Computed values

Calculations on a neutral Al-on-Rh antisite (12-fold site) in Rh3Al (P4/mbm) (32-atom cell, Al-rich) with optPBE-vdW (remark: doubtful: it includes the strain energy of another functional's geometry) yield a formation energy E$_f$ of -1.40 eV. With DFT (r2SCAN), we obtain for a neutral vanadium-on-Ge antisite defect in VTi$_2$Si$_2$Ge (Cmmm) (supercell size: 36 atoms, reference: pure elements) a formation energy E$_f$ of 0.52 eV. Calculations on the neutral F$_{\mathrm{i}}$ defect in AgFrGeF$_6$ (P312) (supercell size: 27 atoms, reference: pure elements) with DFT (r2SCAN) yield a formation energy E$_f$ of -1.33 eV. With DFT-PBEsol, we obtain for the neutral V$_{\mathrm{Se}}$ defect (site 2 of 2) in Pb$_3$S$_2$Se (Cm) (supercell size: 36 atoms, reference: pure elements) (remark: doubtful) a formation energy E$_f$ of 1.64 eV.